According to LDA, Zr5C2N3 (space group R-3m) has a DOS within ~0.2 eV of E_F of 0.250 states/eV per atom.
According to r2SCAN+D3(BJ), cubic SrTl (space group Pm-3m) has a DOS within ~0.2 eV of E_F of 0.511 states/eV per atom and an average Fermi velocity of 8.826 10⁵ m/s.
At the GGA-PBEsol level, rhombohedral Mo2N (space group R-3m) (under uniaxial strain of +1.5% in the [0001] direction, other dimensions fixed) shows a DOS within ~0.2 eV of E_F of 0.565 states/eV per atom, an average Fermi velocity of 4.055 10⁵ m/s, an E_strained − E_unstrained of 3.824 meV atom⁻¹ and a uniaxial stress σ (positive in tension) of 7.653 GPa.
At the rev-vdW-DF2 level, Cu2PbSnS5 (space group P3m1) (at 1 GPa) shows a DOS within ~0.2 eV of E_F of 0.680 states/eV per atom.
According to GGA-PBEsol, SnGe (space group R-3m) (+3% biaxial strain in the (0001) plane, other dimensions held) has a DOS within ~0.2 eV of E_F of 0.202 states/eV per atom, an average Fermi velocity of 5.068 10⁵ m/s, an E_strained − E_unstrained of 16.17 meV atom⁻¹ and an average in-plane stress (tensile positive) of 2.903 GPa.
At the LDA level, trigonal MoSnTe4 (space group P3m1) shows a DOS within ~0.2 eV of E_F of 0.655 states/eV per atom.
At the GGA-PBEsol level, cubic Al3Y (space group Fm-3m) shows a DOS within ~0.2 eV of E_F of 0.610 states/eV per atom and an average Fermi velocity of 7.244 10⁵ m/s.
According to LDA, monoclinic NbTaTe5 (space group Pm) has a DOS within ~0.2 eV of E_F of 0.731 states/eV per atom.
At the RPBE level, FeCo2Pt2 (space group I4/mmm) (on the lattice of FeCo2Ni2) shows a DOS within ~0.2 eV of E_F of 1.161 states/eV per atom, a spin polarization around the Fermi energy of -26.95 % and a maximum spin magnetic moment on a single atom of 2.415 Bohr magnetons.
According to r2SCAN+rVV10, trigonal S2Se2TaW (space group P3m1) (remark: doubtful: the average over energy may be far from the value at the Fermi level itself, and can even change the other way) has a DOS within ~0.2 eV of E_F of 0.417 states/eV per atom.
At the revPBE level, L12 AuCu3 (space group Pm-3m) shows a DOS within ~0.2 eV of E_F of 0.279 states/eV per atom.
At the GGA-PBE level, tetragonal NV2 (space group P42/mnm) (at the lattice parameters of Ti2N) shows a DOS within ~0.2 eV of E_F of 1.115 states/eV per atom, an isotropically averaged Drude plasma energy of 3.572 eV, a basal-plane Drude plasma energy ħω_p of 3.707 eV, a c-axis Drude plasma frequency of 3.288 eV, a direction-averaged resistivity scaling figure of merit (ρ_0λ) of 9.100 10⁻¹⁶ Ω m² and a bulk resistivity × MFP, basal plane of 8.790 10⁻¹⁶ Ω m².